Zr on Y's site next to interstitial H in cubic Y2O3 (Ia-3) (charge -1, spin 1/2, on the Y site with 6 O at a mean 2.28 Å, about C1 symmetry, nucleus: H with 4 Y at 2.28 to 2.35 Å and 5 O at 2.53 to 2.60 Å, part of the defect, 4.43 Å from the atom with the most spin) was studied in DFT-HSE06, where its A_iso(¹H) equals -0.05 MHz, its ¹H anisotropic hyperfine constant b (A∥ = a + 2b) equals 0.54 MHz and its integrated spin magnetization in the atom's Voronoi volume equals 0.000 electrons.
The etch step (*O)SiF3 + HCl(g) → *OH + SiClF3(g) (HCl breaking the last Si-O back bond; once the site has reacted with 3 HF) on α-quartz SiO2(0001), fully dehydroxylated, Si–O–Si bridged (1.44 nm² cell) was studied in transition-state theory on HSE06-D3(BJ)//r²SCAN+rVV10 with a ωB97M-V cluster correction (remark: r2SCAN+rVV10 missed its lab check on barriers), where its log10 of the reaction rate per free site in s⁻¹ from the gas phase at 1 Torr and 25 °C equals -19.0, its log10 of the reaction rate per free site in s⁻¹ from the gas phase at 1 Torr and 250 °C equals -9.9, its log10 of the reaction rate per free site in s⁻¹ from the gas phase at 1 Torr and 600 °C equals -5.0, its log₁₀[k(25 °C)/s⁻¹] for reaction from the adsorbed complex equals -13.5 and its log₁₀[k(250 °C)/s⁻¹] for reaction from the adsorbed complex equals -3.1.
Within DFT-r2SCAN, an O atom (bonded to 2 In and 1 Ga; to 2 In and 2 Ga without the defect; 2.26 Å from the defect) at an O vacancy (charge +2; the missing O was bonded to 1 In, 1 Ga and 2 Zn; nearest metals Ga at 2.1 Å, Zn at 2.4 Å, In at 2.6 Å, Zn at 2.8 Å and In at 3.1 Å) in amorphous In-Ga-Zn oxide (In:Ga:Zn = 2:1:2) (remark: not checked against measurements; a learned potential made the glass; includes a lasting rearrangement of the glass; without the cell's charged background, about 0.2 eV higher per unit of positive charge; with the core hole its sign may differ) is found to have an initial-state O 1s core-level binding energy shift relative to the O average in the defect-free film of -0.11 eV and an initial-state oxygen 1s core-electron binding energy minus that of the same atom without the defect of -0.29 eV.
Within DFT-r2SCAN, an O atom (bonded to 1 Al at 1.81 Å and 2 Hf at 1.96 to 2.12 Å; bonded to the added Al; 2.0 Å into the monoclinic HfO2(001) from the electrode's outer plane) at Al on Ta's site (0.3 Å outside the electrode's outer plane) in a stack of monoclinic HfO2(001) between TaN(001) electrodes (remark: one small model of the interface; the stack has a lower, rebuilt form; includes a wider rearrangement of the stack) is found to have a q_Bader(O) in the ground state of -1.50 e and a change in the atom's electron count on creating its core hole, for bands within about 1 eV of the Fermi level of 0.01.
Within DD-r²SCAN, a substitutional titanium impurity at the cadmium site (Ti_Cd) in CdTe (cadmium(II) telluride) (in its lowest form at each charge) (remark: not checked against measurements) is found to have a lowest principal elastic dipole moment at charge +1 and EF = Ev (positive sign: defect expands the lattice) of -0.2 eV, an elastic dipole tensor, middle principal component, q = +1, EF at VBM, positive if the defect expands the lattice of -0.2 eV and a most positive principal value of the elastic dipole tensor for charge state +1, Fermi level pinned at the VBM (positive for an expansive defect) of 0.4 eV.
Within r²SCAN molecular dynamics, the recoil ejection of F from the surface of surface obtained by adding 6.3 F atoms per nm² to bare Al(100) (kick along the outward normal to the F atom, which has 1 F-Al bond to the surface and is outermost, 1.27 nm² cell at 0 K) (remark: this method missed its lab check on differences between elements' cohesive energies; from the kinematics of one elastic head-on hit from behind, so not a sputtering threshold) is found to have a minimum He ion energy needed to transfer the threshold recoil energy of 14.0 eV, a minimum Ne ion energy needed to transfer the threshold recoil energy of 8.04 eV, a minimum Ar ion energy needed to transfer the threshold recoil energy of 9.19 eV, a minimum Kr ion energy needed to transfer the threshold recoil energy of 13.3 eV, a minimum Xe ion energy needed to transfer the threshold recoil energy of 18.2 eV and a threshold electron energy for knock-on ejection of 65.4 keV.
a single W atom adsorbed on a pseudomorphic Ru bilayer on Rh(111) was studied in transition-state theory on PBEsol (remark: not checked against measurements; the added element's arrangement is assumed), where its per-path rate constant for hopping in the lowest-barrier direction at 25 °C equals 31 s⁻¹, its per-path rate constant for hopping in the lowest-barrier direction at 100 °C equals 4700 s⁻¹, its per-path rate constant for hopping in the lowest-barrier direction at 250 °C equals 1.5e+06 s⁻¹ and its per-path rate constant for hopping in the lowest-barrier direction at 400 °C equals 3.6e+07 s⁻¹.
a shorted Ga0.67Sc0.33N thin-film capacitor (wurtzite structure, (0001) orientation) with TiB2(0001) electrodes terminated by boron (8 cation planes thick, ordered alloy with zigzag chains of the rarer cation, AlB2-type TiB2 strained to fit the film, single domain, at the interface that the polarization points away from) was studied in r²SCAN+rVV10 (remark: not checked against measurements; the electrode is strained by up to 5.3%; an electrode reconstructed; an interface reacted), where its Sc(film)–B(electrode) contacts per unit interface area equals 17.6 per nm², its length of the shortest contact between scandium in the film and boron in the electrode equals 2.53 Å and its mean contact distance d(Sc_film–B_electrode) equals 2.74 Å.
Within LAK on r²SCAN geometries, an In atom (bonded to 6 O at 2.12 to 2.29 Å) in amorphous indium zinc oxide with an atomic In:Zn ratio of 5:1 (defect-free, quenched sample 4) (remark: such values missed their lab check, which had only other elements; a learned potential made the glass) is found to have an indium-115 quadrupolar coupling C_Q of 167 MHz.
HfSSe over HfS2 (S, Hf and Se planes from the bottom up) under AbC AbC-to-AbC BcA sliding (sites lettered from the bottom, anions in capitals, strained to a common lattice) was studied in DFT (LDA) (remark: not checked against measurements), where its lattice constant a equals 3.591 Å, its change in the electrostatic potential jump, upper minus lower vacuum equals -7.0 mV, its switchable 2D sheet polarization (half the size of the change in dipole per area normal to the plane) equals 0.031 pC/m, its ΔE_slide out of AbC AbC stacking equals 36.77 meV per unit cell, its area-normalized sliding barrier from AbC AbC stacking equals 3.293 meV/Å^2 and its barrier to interlayer sliding from the AbC BcA stacking order equals 0.86 meV per unit cell.
Cu(CF3C(O)CC(CF3)O)(vtms) adsorbed on Al/Cu-terminated η2-CuAl(001) (axes b < c < a) (vtms: vinyltrimethylsilane, SiC5H12) was studied in rev-vdW-DF2, where its net charge of the adsorbed species by Bader analysis equals -2.86 e, its adsorbate-induced work function change, one adsorbate per 1.48 nm² equals 0.53 eV and its highest-frequency harmonic mode of the adsorbate equals 3032 cm⁻¹.
A Ta atom (in Cl4Ta; bonded to 4 Cl, and to 2 O of the surface) of the adsorbed product of the step O-H* + TaCl5 → O-TaCl4* + HCl on OH-terminated amorphous HfO2 (6.7 OH nm⁻²) (coverage 0.84 per nm²) was studied in HSE06 ΔSCF on r²SCAN+rVV10 geometries (remark: its lab check passed, but had no case like this; one small patch, and a learned potential made the glass; its calibration, in a metal, may not carry over; the product may have lower forms; less sure for a transition metal in a compound), where its Ta 4f7/2 binding energy (referenced to the vacuum level of the adsorbate-free surface, calibrated to one measured line) equals 31.25 eV.
Within DD-PBE0 on HSE06 geometries, the carbon–carbon complex (C_O–C_O) in ordered Hf0.5Zr0.5O2 (#7) (polar orthorhombic phase, Hf and Zr in alternate (001) planes, charge -1, spin 1/2, on the O site with 2 Hf and 2 Zr at a mean 2.19 Å and the O site with 2 Hf and 2 Zr at a mean 2.19 Å, about C1 symmetry, nucleus: Zr with 6 O at 2.04 to 2.76 Å and 2 C at 2.17 to 2.21 Å, 2.21 Å from the atom with the most spin) (remark: hardly checked against measurements for such a metal; this charge is never the stable one; the isotropic part is numerically unsure by about 3 MHz; the isotropic part lacks core polarization) is found to have a ⁹¹Zr isotropic hyperfine coupling constant of 10.1 MHz.
Within DFT-PBEsol, Ti_Co substitutional defect at the Σ5 (310)/[001] symmetric tilt GB in fluorite CoSi2 (1.12 solute atoms per nm²) (remark: not checked against measurements; a lower structure may exist; a lower, rearranged form isn't counted) is found to have a segregation energy at the most favourable site relative to the corresponding bulk CoSi2 site, negative if bound of -1.86 eV.
Within r²SCAN ΔSCF, an O atom (neighbours Zn at 1.86 Å (which has 4 O), Ga at 1.89 Å (5 O), Ga at 1.92 Å (5 O)) in amorphous gallium zinc oxide with an atomic Ga:Zn ratio of 2:1 (defect-free, quenched sample 5) (remark: not checked against measurements; a learned potential made the glass) is found to have an oxygen 1s core-level binding energy minus its mean value in the film without defects of -0.29 eV.
the (010) Cu3Sn surface (#59) (D0a structure, axes b < c < a, 17.1 Å slab, relaxed in the 1×1 cell, cut between atomic planes 2.14 Å apart, with Cu and Sn outermost on both sides, for the Cu atom 0.35 Å below the outermost atom) was studied in DFT-r2SCAN, where its out-of-plane displacement Δz from the bulk site (positive outward) equals -0.08 Å, its lateral displacement relative to the bulk-terminated position equals 0.01 Å, its Bader effective charge Q equals -0.07 e and its closest Cu–Cu separation equals 2.585 Å.
An O atom (bonded to 3 Ga; 3.51 Å from the defect) at an O vacancy holding one H (charge +1; as H on metal; the missing O was bonded to 3 Ga; nearest metals Ga at 2.0 Å, Ga at 2.0 Å, Ga at 2.2 Å, Ga at 3.1 Å and Ga at 3.3 Å) in amorphous Ga2O3 was studied in LAK on r²SCAN geometries (remark: such values missed their lab check; a learned potential made the glass), where its ¹⁷O QCC (C_Q) equals 5.61 MHz.
Within r²SCAN on r²SCAN+rVV10 geometries, one H2 molecule in a-Y2Si2O7 (at one cell's lowest site, centred 2.52 Å from the nearest atom of the undisturbed glass, closest contact H to O 2.38 Å) (remark: not checked against measurements; a learned potential made the glass) is found to have a ΔE_sol (free gas → dissolved state, negative if exothermic) of 0.03 eV.
Within r²SCAN on r²SCAN+rVV10 geometries, a free-standing α-Al2O3(0001) slab (corundum, R-3c) with 7 cation layers (indexed on a 4.8 × 4.8 × 13.0 Å cell, 2×2 cell, bare, doped with 1 La for Al per 78 Å² cell, dopants in the middle layers) (remark: not checked against measurements) is found to have a solution energy (taking up hexagonal La2O3 and giving off corundum) of 4.700 eV per La and an absolute change on doping in the vacuum-level difference between the two faces of 0.65 eV.
a substrate-free ZrO2 film 8 cation layers thick, cut parallel to the (210) plane of the antipolar Pbca crystal (indexed on a 10.1 × 5.3 × 5.1 Å cell, with 3 H2O taken up on each face per 74 Å² cell) was studied in LDA on r²SCAN+rVV10 geometries (remark: the same calculation in r2SCAN+rVV10 missed its lab check), where its specific surface energy (mean of both faces, relative to the crystal and free H2O at 0 K) equals 0.43 J m⁻² and its E_ads per H2O on the clean slab (negative if exothermic) equals -1.956 eV.
the reaction NO* → N* + O* on Si/Ti-terminated C54-TiSi2(131) (axes a < b < c) was studied in rev-vdW-DF2 (remark: this method missed its lab check), where its activation barrier relative to the adsorbed reactant equals 0.37 eV.
Within PBEsol + harmonic transition-state theory on rescaled r²SCAN geometries and vibrations, oxygen hopping between interstitial positions in TiTaN2 (#141) (on the way O takes a site of N and pushes that atom out, in the fastest direction, along [001], under 1 bar of O2, as if the solution stayed dilute and no compound formed) (remark: not checked against measurements; the real crystal is probably full of vacancies, unlike this ideal one; one saddle of the network is mostly a move of host atoms, with an assumed prefactor) is found to have a log10 permeability in atoms/(m·s) at 100 °C of -22.9, a log10 permeability in atoms/(m·s) at 400 °C of -4.9 and a log10 permeability in atoms/(m·s) at 800 °C of 3.5.
Within RPBE on r²SCAN+rVV10 geometries, a shorted FeCAP made of (001)-oriented Pca21 Hf0.5Zr0.5O2 and (111)-oriented, tantalum-terminated TaC electrodes (8 cation planes thick, ordered alloy, rock-salt TaC strained to fit the film, abrupt single-domain model, polarization counted from cubic fluorite) (remark: the same calculation in r2SCAN+rVV10 missed its lab check; includes any change in the interface's bonding) is found to have a Φn(P away from electrode) − Φn(P toward electrode) of -0.74 eV.
Ar at the coincidence interface of Cu(111) with bcc Ta(110) (one solute atom per 0.78 nm², matched at 14:10 surface cells, rotated by 10.2°, Ta strained by 3.1% and -2.7%) was studied in DFT-PBEsol (remark: the same calculation in r2SCAN missed its lab check; an idealized interface, with no sites tried inside the Ta; the conductor would break within itself first), where its Rice-Wang change in cleavage work per impurity atom (negative when embrittling), impurity left on the Ta side of the cleaved interface equals -5.31 eV.